Computed values

* clean (110) surface of molybdenum, surface Mo atom (bonded to 10 Mo, and to Cl of the adsorbate; level with the adsorbate-free surface's top heavy atom; one of 9 alike) beside reacted SnCl4 (split into Sn (on Mo) and 4 × Cl (on Mo)), coverage 0.89 per nm²: RPBE ΔSCF on r2SCAN+rVV10 geometries (remark: its lab check passed, but had no case like this; other products may be lower) binding energy of the Mo 3d5/2 photoemission line (zero at the Fermi level, calibrated using one measured line) 227.71 eV, EB(Mo 3d5/2) − EB(substrate Mo 3d5/2) -0.18 eV